Simulation summary

PBEsol gives CuBiO2 [P21/m] (-2.25% biaxial strain in the (001) plane, other dimensions held) (remark: without LO-TO splitting) a highest Γ-point phonon frequency of 661 1/cm.
r²SCAN predicts that RhHgF₆ [#148] has a heat of formation of -1.7 eV atom⁻¹.
HSE06 predicts that ScLa₂Te [#166] has a heat of formation of -0.7 eV atom⁻¹.
PBEsol predicts that Ni₃Co₃W₂ [#155] has a heat of formation of 0.0 eV atom⁻¹.
rigid-ion Morse (force field) gives Cu₂SrO₂ [#141] (remark: doubtful: it relaxed to a cell whose proportions differ from the given one's by over 8%) an average volume per atom of 14 Å³/atom.
B3LYP predicts that Cu2Cr2O7 [C2/m] has a calculated lowest direct bandgap of 0.989 eV.
r²SCAN predicts that Sn₃Cu₂Ag₂Pd₅ [#44] (uniaxially strained by +2.4% along [001]) has an average volume per atom of 16 Å³/atom.
LDA predicts that Pd₃Cu₅Co [#44] (at 5 GPa) has a calculated E_gap of 0.0 eV.
r2SCAN+D3(BJ) predicts that CSe₂ (carbon diselenide) [#62] (at 8 GPa) has a calculated E_gap of 1.0 eV.
SevenNet-l3i5 (machine-learned potential) predicts that LaPdInGa2 [Imm2] (+3% biaxial strain in the (100) plane) has an elastic strain energy of 9.496 meV/atom and a mean in-plane stress (negative in compression) of 2.277 GPa.
r²SCAN gives Pb₇Si₂C₃ [#8] a density of 8.197 g/cm³, a mean distance to the closest neighbouring atom of 2.404 Å, a lattice constant a of 12.83 Å, a unit-cell edge length b of 3.744 Å, a lattice parameter c of 13.65 Å and a β (conventional cell) of 107.6 deg.
PBEsol gives MnLaSiN [#129] an average volume per atom of 15 Å³/atom.
vdW-DF-C09 gives PtVTi₂N [#123] ((110) plane strained biaxially by -1%) a D(E) averaged from about 0.2 eV below to about 0.2 eV above EF of 0.662 states/eV per atom, an elastic strain energy of 3.616 meV/atom and a mean in-plane stress (negative in compression) of -4.678 GPa.
PET-OMAD-S (machine-learned potential) gives Cu2Sc2Se2TeS [P1] a polycrystalline shear modulus in the Voigt-Reuss-Hill approximation of 30.42 GPa, a Young's modulus (Voigt–Reuss–Hill average) of 79.23 GPa, a VRH Poisson's ratio of 0.302, a polycrystalline longitudinal sound velocity of 4.418 km s⁻¹, a transverse wave speed cT in a polycrystalline solid of 2.351 km s⁻¹ and a Debye temperature from elastic constants of 287.3 K.
PBEsol predicts that Cu₂CdO₃ [#65] has a D(E) averaged from about 0.2 eV below to about 0.2 eV above EF of 0.316 states/eV per atom.
rev-vdW-DF2 predicts that GeFBr [#12] has a hole effective mass (harmonic mean over directions) of 0.881 m0.